DFT results

formula & space group & system & theory & result \\
\hline
Fe4CoAl2 & R-3m & Pb substituting for Al, 1 in 8 & r2SCAN meta-GGA & density of states within about 0.4 eV of the Fermi energy 0.640 states/eV per atom; spin polarization P close to the Fermi level -37.17 %; M$_{tot}$ per cell 40.8 μB; largest single-site spin moment (m$_{max}$) 2.595 μB \\
La1 Pd9 Y2 & P4/mmm & - & HSE06 hybrid DFT & density of states within about 0.4 eV of the Fermi energy 0.233 states/eV per atom \\